formula  space group  functional  volume [Å³ per atom]
monoclinic CuMgNaSe2  P2/c  MACE-MPA-0 (machine-learned potential)  24.7